Simulation summary

Li$_2$FeTe$_2$ (P$\bar{4}$m2) by GGA-PBE (remark: not the ground state; doubtful) -> density of states N(E) averaged over approximately E$_F$ ± 0.2 eV 0.833 states/eV per atom
Ru$_2$CoNiGe$_4$ (R$\bar{3}$m) by GGA-PBEsol -> density of states N(E) averaged over approximately E$_F$ ± 0.2 eV 0.783 states/eV per atom
NbMo (Cmmm), biaxially strained by +3% in the (100) plane, cell otherwise fixed by r²SCAN -> density of states N(E) averaged over approximately E$_F$ ± 0.2 eV 0.718 states/eV per atom, avg. Fermi velocity v$_F$ 6.774 10⁵ m/s, E$_{strained}$ − E$_{unstrained}$ 44.92 meV per atom, mean in-plane normal stress in the tension-positive convention 13.79 GPa
S4VW (P-6m2, hexagonal) by PBE+D3(BJ) -> density of states N(E) averaged over approximately E$_F$ ± 0.2 eV 0.308 states/eV per atom, DOS spin polarization near E$_F$ -37.01 %, largest local spin magnetic moment μ$_{spin}$ 0.691 μ_B
HfWSiPd (Pmmm), under 10 GPa by GGA-PBE -> density of states N(E) averaged over approximately E$_F$ ± 0.2 eV 0.529 states/eV per atom
NbTiCo$_4$ (F$\bar{4}$3m) by r²SCAN -> density of states N(E) averaged over approximately E$_F$ ± 0.2 eV 1.091 states/eV per atom, DOS spin polarization near E$_F$ 30.75 %, largest local spin magnetic moment μ$_{spin}$ 1.448 μ_B
PtFe (Pm$\bar{3}$m) by WC (remark: not the ground state) -> density of states N(E) averaged over approximately E$_F$ ± 0.2 eV 1.361 states/eV per atom, avg. Fermi velocity v$_F$ 3.230 10⁵ m/s, DOS spin polarization near E$_F$ -80.43 %, C11 123.3 GPa, C12 255.6 GPa, C44 94.12 GPa
HfWS$_5$ (I4mm), under 1 GPa by GGA-PBE -> density of states N(E) averaged over approximately E$_F$ ± 0.2 eV 0.472 states/eV per atom